Computed values

1. zinc-blende AlP, $\mathrm{H_{i}}$, q = -1: DFT-HSE06 (remark: rough, as an atom is too loosely held to be harmonic) smallest eigenvalue of the on-site force-constant matrix of H 2.4 eV/Å², on-site force constant of H along the intermediate principal axis 3.1 eV/Å², on-site force constant of H along the stiffest direction 3.4 eV/Å²